At the r2SCAN on HSE06 geometries level, Mn on Si's site in zinc-blende SiGe (space group F-43m) (an ordered alloy, charge -2, spin 5/2, about Td symmetry, nucleus: Ge with 3 Si at 2.37 Å and 1 Mn at 2.46 Å, 2.46 Å from the atom with the most spin, mean of 4 alike) (remark: a mean over unlike nuclei or directions) shows a net unpaired spin inside the atomic Voronoi polyhedron of 0.022 electrons. According to DFT (r2SCAN), an ordered alloy with Ge on 1 of 8 Ga sites in GaAs (space group F-43m) (neutral Ga7GeAs8 cell of symmetry F-43m, in shear on (111) along [11-2], other stresses relaxed) has a ΔV/V_0 at shear strain γ = 42% of -6.3 %, a ΔV/V_0 at shear strain γ = 45.5% of -7.3 % and a ΔV/V_0 at shear strain γ = 49% of -8.4 %. According to PBE0-D3(BJ)/SMD//B3LYP-D4, H₃PO₄-induced splitting of SiF₃-NHBH₂ (SiBN model cluster) at its Si–N bond under aqueous conditions (associative pathway, 3 additional explicit waters, etchant concentration 1 mol/L) (remark: this method missed its lab check; in ωB97M-V/SMD it lies below a neighboring minimum, so is no barrier from that side) has a Gibbs free energy change from the isolated reactants to transition state 3 (silicon–nitrogen bond scission) at 25 °C of 30.0 kJ mol⁻¹. At the r2SCAN+rVV10 level, a gain peak (mostly the Mo-O stretch of O bonded to Mo) in the infrared difference spectrum (after less before, reacting groups only, field normal to the surface, 20 cm-1 line width) of the step MoO2Cl2 → MoO2Cl* + Cl* on pristine GaN(10-10) (A_cell = 1.0 nm²) (remark: not checked against measurements; the product may have lower forms) shows an increase in infrared intensity per cell (equivalent single line of the same height) of 46 km/mol. According to rev-vdW-DF2, an ordered monolayer of the phosphonic acid C7H9O3P (R-PO(OH)2 → RPO3H* + ½ H2, R = benzyl) on pristine Ru(0001) (3.97 molecules per square nanometre, with 2 in the computational cell) (remark: this kind of calculation missed its lab check; such tilts were far too large) has a tail tilt ⟨θ⟩ from the surface normal of 62.5 °. According to HSE06-D3(BJ), the band of the bend of OH bonded to Si (mixed with the Si-O stretch of OH bonded to Si; one mode per cell) at the reacting site after the step O-HfBr3* + H2S → O-HfBr2(SH)* + HBr (earlier: HfBr4 binds at O-H and loses Br as HBr) on α-cristobalite SiO2(101) with 4.9 single silanols per nm² (1.6 nm² cell) (remark: not checked against measurements; the product may have lower forms) has an out-of-plane IR intensity per cell of 12 km/mol. At the hybrid DFT (HSE06) level, Ga(La) in rhombohedral lanthanum aluminate (space group No. 167) (remark: the carriers may be the host's own; a charge may not be stable) shows a max. stable charge state q of 2 e. According to rev-vdW-DF2, an ordered monolayer of the carboxylic acid C11H5F17O2 (R-COOH → RCOO* + ½ H2, R = 1H,1H,2H,2H-perfluorodecyl) on bare CoSi2(111), ending in a Si-Co-Si trilayer (3.28 molecules per square nanometre, with 2 in the computational cell) (remark: not checked against measurements) has a grafting energy per molecule from the vapour onto the ungrafted surface (favourable when negative) of -1.70 eV, a SAM formation energy per area vs the unfunctionalized surface and gas-phase precursor (favorable when negative) of -5.6 eV/nm² and a bare-substrate work function of 5.32 eV. At the r2SCAN+rVV10 level, a bilayer of PtSSe (Se-Pt-S from the bottom) on PtSSe (S-Pt-Se from the bottom) sliding from AbC AcB to AbC BaC stacking (registry given bottom first, anions in caps) (remark: not checked against measurements) shows a shear domain-wall energy per unit length in the FK model of 0.836 eV/nm, a tensile domain wall energy (Frenkel-Kontorova model) of 1.385 eV/nm and a tensile domain-wall width w from the Frenkel-Kontorova (FK) model of 5.70 nm. At the HISS level, the N_O defect near the Al₂O₃-on-Al₀.₂₅Ga₀.₇₅N(0001) interface (1.7 Å from the N-face Al₀.₂₅Ga₀.₇₅N (000-1) interface (interface 2) into the amorphous Al₂O₃, bonded to 3 Al) (remark: one site in one model; the defect moves or rebonds away from this site; the same calculation in HSE06 missed its lab check) shows an effective Hubbard correlation energy U of the defect at charge 0 of 1.07 eV. According to r2SCAN ΔSCF, an O atom (of a hydroxyl; neighbours Zn at 2.09 Å (which has 4 O), In at 2.19 Å (6 O), In at 2.34 Å (6 O); H at 0.986 Å; 0.99 Å from the defect) at interstitial H (charge +1; as a hydroxyl; nearest metals Zn at 2.4 Å, Zn at 2.4 Å, Zn at 2.6 Å, In at 2.6 Å and In at 2.9 Å) in amorphous InZnO_x (In/Zn = 1/3) (remark: a learned potential made the glass; without the cell's charged background, about 0.2 eV higher per unit of positive charge) has an E_B(O 1s) − ⟨E_B(O 1s, defect-free film)⟩ of 1.83 eV. According to RPBE, an As DB with three Ga back bonds near the HfO₂/(110) GaAs interface (1.2 Å into the GaAs from interface 2, the lower (110) face of GaAs against HfO2, total charge 0, reaction: As-H → bare As + H in a nearby bond) (remark: one path at one site in one model; the bonds that change differ from those named; not checked against measurements) has a ΔE‡ (forward) of 1.21 eV, a reverse barrier of 1.21 eV and a reaction energy of 0.00 eV. At the r2SCAN on HSE06 geometries level, Ga on Al's site next to Y on Al's site in wurtzite AlN (space group P63mc) (charge +1, spin 1/2, about C1 symmetry, nucleus: Al with 4 N at 1.85 to 1.90 Å, 5.23 Å from the atom with the most spin) (remark: the isotropic part lacks core polarization) shows a ²⁷Al isotropic hyperfine coupling constant of 3.90 MHz and an axial part b of the aluminum-27 hyperfine interaction (A∥ = A_iso + 2b) of -0.20 MHz. At the rev-vdW-DF2 level, H in place of one Ti atom 4.5 Å below the Si-terminated C49-TiSi2(021) surface (axes a < c < b, H sits at the side of the vacancy, whose formation is included) (remark: the real surface would probably be partly covered by its own adatoms) shows a H height above the topmost atoms of the clean surface of -3.28 Å, a shift of H from its lattice site of 1.94 Å, a r(H–nearest Si) of 1.84 Å, a r(H–nearest Ti) of 1.90 Å, a Bader charge on H of -0.48 e and a largest host-lattice atomic displacement u_max of 0.16 Å. At the LAK on r2SCAN geometries level, a Ga atom (bonded to 4 O at 1.81 to 1.91 Å) in amorphous InGaO_x (In/Ga = 3/1) (sample 6, generated by quenching, no defect introduced) (remark: such values missed their lab check; a learned potential made the glass) shows a C_Q(⁷¹Ga) of -24.5 MHz. At the LAK on r2SCAN geometries level, 4H-SiC (P63mc) at a substitutional V doping level of 7.6×10²⁰/cm³ (1.56% of Si lattice sites) (periodically repeated neutral dopants, k site coordinated by 4 C, r2SCAN lattice constants of the pristine host, site symmetry m, no SOC) (remark: not checked against measurements; another form is close in energy, and other methods may prefer it) shows a calculated mean position of the lowest impurity band in the majority spin channel within the gap above E_VBM of 1.09 eV, a calculated bottom of the lowest majority-spin impurity band in the gap, above the valence band edge of 1.06 eV, a calculated top of the lowest impurity band in the majority-spin channel in the band gap, measured from the valence band maximum of 1.12 eV, an occupied fraction of the lowest majority-spin defect band in the energy gap of 100 %, a localization on V of the lowest majority-spin impurity band in the gap of 82 % and a V-neighbor weight of the lowest impurity band in the majority-spin gap of 4 %. According to LAK on r2SCAN geometries, an O atom (bonded to 2 Ga and 1 Zn; 2.61 Å from the defect) at an O vacancy holding one H (charge -1; as H on metal; the missing O was bonded to 2 In and 2 Zn; nearest metals In at 1.4 Å, In at 2.3 Å, Zn at 2.4 Å, Zn at 3.1 Å and Zn at 3.1 Å) in non-crystalline In–Ga–Zn oxide with [In]:[Ga]:[Zn] = 2:1:3 (remark: such values missed their lab check; a learned potential made the glass; it may ionize in a larger cell; metals trap two of the electrons, and in HSE06 such forms are almost never as stable as charge +1) has an oxygen-17 quadrupolar coupling C_Q of 5.47 MHz. At the DFT (PBEsol) level, an ordered alloy formed by replacing 1 out of every 16 Cu atoms with Ir in copper (space group No. 225) (charge-neutral Cu₁₅Ir supercell (Im-3m) under uniaxial tensile stress along [110]) shows a true stress in tension at 8.8% strain of 5.67 GPa and a true stress in tension at 10% strain of 5.05 GPa. At the hybrid DFT (HSE06) level, Mn(B) in boron nitride (space group No. 216) (charge -1, spin 5/2, about Td symmetry, nucleus: Mn with 4 N at 1.86 Å, part of the defect and with the most spin) (remark: transition-metal guests' couplings missed their lab check; the orbital term is left out, and may be large) shows a smallest-magnitude principal value of the ⁵⁵Mn hyperfine tensor of -81.9 MHz, an intermediate-magnitude principal value of the ⁵⁵Mn hyperfine tensor of -81.9 MHz, a ⁵⁵Mn principal hyperfine coupling constant (largest in magnitude) of -81.9 MHz and a core contribution to the isotropic hyperfine coupling A_iso(⁵⁵Mn) of -199 MHz. According to PBEsol on r2SCAN+rVV10 geometries, polar orthorhombic Pca2₁ HfO₂ with an O vacancy at the 180° domain wall on (010) (with the tetragonal pattern kept and the polar layers in register, at +1% biaxial strain across the polar axis, charge +2, defect at (0.25, 0.75, 0.25) of the non-polar parent's cell, 3-fold O site, one defect per 53 Å² of wall) (remark: not checked against measurements; uncorrected for its images' field, which can attract the wall) has an abs(ΔE) between the two domains of 0.019 eV. According to DFT (r2SCAN), a C dangling bond (backed by three Si, a C adatom over a second-layer C) with added Cl near the interface of SiO2 on the polar faces of 4H-SiC (depth 0.4 Å in a-SiO₂ from interface 1, on Si-face 4H-SiC (0001)) (remark: one site in one model; the site was built around H, so may be tight; a lower structure may be missing; a nearby site is lower; a lower state of another sort isn't counted; not checked against measurements) has a binding energy E_b referenced to an isolated Cl atom, positive for a bound state, with the defect charge unchanged at +1 of 0.72 eV. At the DFT (r2SCAN) level, the B(C)–Cᵢ center in diamond (carbon) (lowest-energy configuration for each charge state) (remark: the spin is unsure) shows a ΔV_rel (q = -1, E_F = E_V) of 12.7 Å^3, a charge-state -1 relaxation volume, Fermi level pinned to the conduction band edge of 11.9 Å^3, a minimum dE_f/dε over defect orientations for biaxial tensile strain in the (001) plane, q = -1, E_F at the VBM of -819 meV/%, a maximum dE_f/dε over defect orientations for biaxial tensile strain in the (001) plane, q = -1, E_F at the VBM of -276 meV/%, a strain sensitivity of the defect formation energy under [110] uniaxial tensile stress, signed minimum over orientations (q = -1, Fermi level at VBM) of -417 meV/% and a max. dE_f/dε over orientations (uniaxial stress ∥ [110], tensile ε > 0, q = -1, E_F = E_VBM) of -133 meV/%. At the rev-vdW-DF2//r2SCAN+rVV10 level, the reaction Ga(HCOO)2* + F* → GaF(HCOO)2(g) at the added Ga atom (originally bonded to 6 F) on GaF3(01-12) with one added GaF3 unit (2.01 nm² cell) (remark: not checked against measurements; a state may be metastable) shows a desorption energy of the volatile etch product of 2.82 eV. At the r2SCAN+rVV10 level, orthorhombic antipolar HfO₂ (space group No. 61, Pbca) containing lanthanum on 6.25% of its cation sites and charge-balancing oxygen vacancies on 1.56% of its O sites (lattice-matched to the polar phase's (001) plane under -2% biaxial strain, own minimum-energy orientation, cation disorder from a single Hf₃₀La₂O₆₃ SQS) shows an average QTAIM atomic charge of La of 2.13 e, an average QTAIM atomic charge of Hf of 2.72 e and an average QTAIM atomic charge of O of -1.36 e.